DFT results

GGA-PBEsol predicts that MgZn5O6 (space group R3) (+2% biaxial strain in the (0001) plane, other dimensions held) has a hole effective mass mh* harmonically averaged over directions of 0.536 m0, an elastic strain energy of 8.608 meV/atom and a ⟨σ∥⟩ (tension positive) of 5.907 GPa.